First-principles data

Q: What does LDA on rescaled PBEsol geometries give for the open [11-2] step on the (111) surface of NiSi2 (fluorite-type, no reconstruction, one-trilayer-high step from the (132) vicinal surface, 7.6 Å wide terraces with full Si-Ni-Si termination, edge termination ranked third in stability by PBEsol at the midpoint of the chemical potential range, minimum coordination number 4 (on Ni), Si-deficient by 1 atom per period with respect to the crystal and its terraces) (remark: the same calculation in r2SCAN+rVV10 missed its lab check)?
A: The step formation energy per period (chemical potentials midway between the pure elements' limits) is 1487 meV, the step formation energy per length (chemical potentials midway between the pure elements' limits) is 226.4 meV/Å, the step formation energy per period (Ni-rich, at pure Ni's chemical potential) is 1142 meV and the step formation energy per period (Si-rich, at pure Si's chemical potential) is 1832 meV.